Computed values

crystal & symmetry & case & method & remark & result & experiment \\
\hline
RbMgMnCl6 & C2 & (100) surface, 6.5 Å film & HSE06 hybrid DFT & - & calculated band gap 2.2 eV & - \\
InAu2SbBi2 & - & (11-20) film, about 9 Å thick (on the ordered crystal's own axes) & HSE06 hybrid DFT & - & calculated band gap 0.0 eV & - \\
tungsten digermanide (WGe2) & I4/mmm, tetragonal & (101) face, 6.1 Å thick layer & HSE06 hybrid DFT & doubtful: it includes the strain energy of another functional's geometry & surface energy 1.9 J/m² & - \\
Zn5SSe3Te & R3m & - & PBEsol+D3(BJ) & doubtful: it includes the strain energy of another functional's geometry & formation energy -0.4 eV per atom & - \\
Ag4Zn5Al & P4/mmm, tetragonal & - & DFT (PBEsol) & - & lowest optical phonon at the zone centre (negative if imaginary) 25.02 cm⁻¹ & - \\
MnCr2TiSe6 & R3, rhombohedral & Zn_{Cr} defect (site 1 of 2), 1 out of 6 & B3PW91 & - & calculated widest gap near the Fermi level 0.444 eV; calculated gap between filled and empty levels 0.000 eV; net spin moment of the cell 1 μB; largest spin moment on one atom 4.337 μB & - \\
silicon dioxide (SiO2) & I41/amd, tetragonal & N_{O} defect (site 1 of 3), x_N = 6.25% & SCAN+rVV10 & - & calculated widest gap near the Fermi level 3.701 eV; calculated gap between filled and empty levels 1.546 eV & undoped SiO2 (quartz, P3121): band gap = 9.0 eV (approximate) \\
MgCu2Zn4 & R-3m, rhombohedral & (0001) face, 12.4 Å thick layer & mBEEF & - & density of states within about 0.2 eV of the Fermi level 0.294 states/eV per atom & - \\